DFT results

Ca₄BaTe₅ [C2/m] by DFT (PBEsol) => formation energy per atom -1.67 eV atom⁻¹
PtMgO₃ [R3c] by DFT (PBEsol) => volume 10.5 Å³ per atom